Simulation summary

Crystal, Symmetry, System, Theory, Strain energy E_s [meV per atom], Mean in-plane stress (negative in compression) [GPa]
trigonal Sn5SiGe6, P3m1, "(11-20) biaxial strain, ε = +2%", GFN1-xTB (tight binding), 7.223, 2.103